| Formula | Space group | System | Theory | Remark | Result | experimental value |
|---|---|---|---|---|---|---|
| tetragonal AsNi$_5$Zr | P4/mmm | neutral As vacancy (V$_{\mathrm{As}}$), 28-atom supercell | DFT-PBEsol | - | density of states within about 0.4 eV of the Fermi level 0.369 states/eV per atom | - |
| monoclinic GeSe$_6$SiSn | C2 | - | GLLB-SC | - | calculated band gap 2.4 eV | - |
| trigonal Cs$_2$H$_6$LiMn | P-3m1 | - | PBEsol+SOC | - | largest spin moment on one atom 2.053 μB; largest orbital moment on one atom, in size 0.016 μB | - |
| LaMnAl3 | R-3m | - | DFT-PBEsol | - | density of states within about 0.4 eV of the Fermi level 0.376 states/eV per atom | - |
| orthorhombic CaGeS$_4$Sr | Fdd2 | - | DFT-PBEsol | - | formation energy -1.4 eV/atom | - |
| LiCdInSe3 | Cm | - | r²SCAN+SOC | doubtful: it includes the strain energy of another functional's geometry | formation energy -0.9 eV/atom | - |
| orthorhombic FrGaP | Immm | (100) slab, 5.8 Å thin film | PET-MAD-S 1.6 (machine-learned potential) | - | surface energy 0.6 J/m2 | - |
| K2VBr6 | C2/m | (001) surface, 17.8 Å film | PET-OMat-S (machine-learned potential) | - | surface energy 0.0 J/m2 | - |
| MgCdZnO3 | C2/m | - | DFT-HSE06 | - | calculated widest gap near the Fermi level 2.258 eV; calculated gap between filled and empty levels 2.258 eV | - |
| PtAu3 | P4/mmm | (110) surface, 6.1 Å film | DFT-PBEsol | - | density of states within about 0.2 eV of the Fermi level 0.469 states/eV per atom | - |
| tetragonal AlIn$_2$PSb$_2$ | I-4m2 | (100) slab, 4.4 Å thin film | DFT-HSE06 | - | surface energy 0.4 J/m2 | - |
| tetragonal F$_6$MgRa$_2$ | I4/mmm | (100) slab, 4.1 Å thin film | DFT-HSE06 | - | calculated band gap 7.9 eV | - |
| TaRuFeAl | F-43m | Os substituting for Fe, 1 in 8 | PBEsol+DMFT | - | largest lasting moment of a d shell in the paramagnet 0.048 μB; largest instantaneous moment of a d shell 1.642 μB | - |
| KNaTiF6 | P312 | neutral F vacancy, 27-atom cell | DFT-PBEsol | - | net spin moment of the cell 1 μB; largest spin moment on one atom 0.408 μB | - |
| orthorhombic CoFe$_3$Ni$_{12}$ | Amm2 | - | SevenNet-0 (machine-learned potential) | - | bulk modulus 185 GPa | - |
| orthorhombic nickel monosilicide (NiSi) | Pmmn | substitutional Ga on the Si site (Ga$_{\mathrm{Si}}$), 1 in every 16 substituted | SevenNet-0 (machine-learned potential) | doubtful: it relaxed to a cell whose proportions differ from the given one's by over 8% | substitution energy 0.3 eV | - |
| tetragonal Ba$_2$Pd$_4$Sn$_3$Sr | P-4m2 | neutral Sn vacancy (V$_{\mathrm{Sn}}$) (5-fold site), 30-atom supercell | DFT-r2SCAN | - | mean outward shift of the defect site's first shell of neighbours -0.150 Å; largest shift of a host atom 0.294 Å | - |
| monoclinic silicon (Si) | P2$_1$/m | (010) slab, H-terminated 7.7 Å slab | DFT (LDA) | - | calculated smallest direct gap 2.033 eV | bulk Si (phase not stated): smallest direct gap = 3.4 eV (4 K) |
| Ti2Ge | P-62m | - | DFT-PBEsol | - | density of states within about 0.4 eV of the Fermi level 0.700 states/eV per atom | - |
| BaAu3Ga2 | P6/mmm | neutral Ga vacancy, 36-atom cell | DFT-PBEsol | - | density of states within about 0.4 eV of the Fermi level 0.439 states/eV per atom | - |
| monoclinic Al$_5$InSb$_6$ | Pm | - | PET-MAD-S 1.6 (machine-learned potential) | - | volume 30 Å³/atom | - |
| trigonal GePd$_3$Pt$_3$Si$_2$ | P3 | neutral interstitial O (O$_{\mathrm{i}}$), 27-atom cell, chemical potentials of the pure elements | MACE-MPA-0 (machine-learned potential) | - | formation energy -0.1 eV | - |
| hexagonal cobalt carbodiimide (CoCN$_2$) | P6$_3$/mmc | neutral Co vacancy (V$_{\mathrm{Co}}$), 32-atom supercell | DFT-r2SCAN | - | mean outward shift of the defect site's first shell of neighbours 0.149 Å; largest shift of a host atom 0.154 Å | - |
| orthorhombic Ge$_2$IrLa | Cmcm | (001) slab, 8.7 Å thin film | rev-vdW-DF2 | - | density of states within about 0.2 eV of the Fermi level 0.623 states/eV per atom | - |